Calculated properties

Calculations on germanium-site platinum (Pt_Ge) in Heusler FeCo2Ge (25% Pt doping) with LDA yield a near-Fermi-level density of states (DOS, window half-width ≈ 0.4 eV) of 0.759 states/eV per atom, a DOS spin polarization near EF of -43.40 %, a total magnetic moment per cell of 21.59 μ_B and a maximum site-projected spin moment of 2.932 μ_B. With optB88-vdW, we obtain for magnesium-site hafnium (Hf_Mg) in magnesiocoulsonite (MgV2O4) (1/4 substitution) (remark: not the ground state) a near-Fermi-level density of states (DOS, window half-width ≈ 0.4 eV) of 0.539 states/eV per atom, a DOS spin polarization near EF of 85.39 %, a total magnetic moment per cell of 17.81 μ_B and a maximum site-projected spin moment of 2.074 μ_B.